| Crystal | Space group | System | Method | Remark | Result |
|---|---|---|---|---|---|
| ordered Mg₀.₅Cd₀.₅Se | P4̄m2 | 300 K | r2SCAN+rVV10 | - | median free path ℓ of the phonons that carry heat 74 nm; median group velocity v_g of the heat carriers 1.9 km/s; median heat-carrier lifetime 39 ps |
| Ca₂PtAlO₆ | P2₁/c | - | DFT (r2SCAN) | may be too low, without LO-TO splitting | frequency of the highest phonon mode 749 1/cm |
| Ag₂HgGeSe₂S₂ | C2 | - | r2SCAN and r2SCAN+rVV10 | - | highest LO frequency of the IR-active modes 394 1/cm |
| ZnTeO₄ | P2/c | - | DFT (r2SCAN) | - | centroid of the Zn-projected phonon DOS 167 1/cm; centroid of the Te-projected phonon DOS 251 1/cm; centroid of the O-projected phonon DOS 468 1/cm |